Compound & System & Theory & Remark & (+1/0) charge transition level above the VBM of amorphous Al$_{2}$O$_{3}$ [eV] \\
\hline
an O vacancy near the interface of amorphous Al2O3 on amorphous SiO2 & 1.2 Å into the amorphous Al2O3 from interface 1 & hybrid DFT (HSE06) & one site in one model; a metastable level; this method missed its lab check & 3.41 \\